Calculated properties

Calculations on the etch step *AlF3 + *O + HF(g) + H2O(g) → *AlF3-F + *O-H + H2O(g) (HF splitting its H-F bond over AlF3 and O, with H2O as the proton's relay) on fluorinated α-Al2O3(0001), with 15.3 bridging F per nm² (simulation box with 1.37 nm² in-plane area) with rev-vdW-DF2//r²SCAN+rVV10 (remark: not checked against measurements; a lower path may exist; a surface atom is also pulled from its site) yield an activation energy from the adsorbed state of 3.08 eV, an energy of the transition state with respect to the infinitely separated reactants of 2.43 eV and an energy barrier for the back reaction from the adsorbed product complex of 3.02 eV. Calculations on a Ga atom (neighbours O at 1.84, 1.87 and 1.87 Å; H at 1.56 Å; nearest metal Zn at 3.14 Å; 1.56 Å from the defect) at an O vacancy holding one H (charge -1; as H on metal; the missing O was bonded to 1 In and 2 Ga; nearest metals Ga at 1.6 Å, In at 2.3 Å, Ga at 2.6 Å, Zn at 3.5 Å and Ga at 3.5 Å) in underdense amorphous InGaZnO4 of density 5.53 g/cm³ with r2SCAN (remark: not checked against measurements; a learned potential made the glass; metals trap two of the electrons, and in HSE06 such forms are almost never as stable as charge +1; includes a lasting rearrangement of the glass; without the cell's charged background, about 0.2 eV higher per unit of positive charge; with the core hole its sign may differ) yield an initial-state Ga 1s binding energy relative to the average for gallium in the defect-free film of 0.22 eV and a Ga 1s binding energy shift in the initial-state approximation, relative to the same atom without the defect of 0.36 eV.